compound; space group; system; functional; result
AgCu3In4Te8; P1; -; r²SCAN+rVV10; "shear modulus of elasticity 19 GPa; Young modulus 51 GPa"
Cs2GaReN4; I-4; (100) surface; r²SCAN+rVV10; E_vac − E_VBM 3.1 eV
Sc5AsSe4; Immm; neutral Se vacancy; r²SCAN; change in net spin moment caused by a single vacancy 0.00 μB
Na4BeGaGe4O12(OH); P1; -; r²SCAN; magnetic moment 0.0 μB/atom
Na2Mg5B4N8; C222; -; HSE06; calculated direct band gap 3.88 eV
Ce9Cu2O20; I41/a; -; r²SCAN+U; "crystallographic density D_x 6.97 g/cc; energy relative to competing phases 40 meV atom⁻¹"
HgZnCl4; I222; -; HSE06; calculated direct band gap 3.63 eV
Mg2TaN3; Cmcm; -; r²SCAN; calculated direct band gap 2.43 eV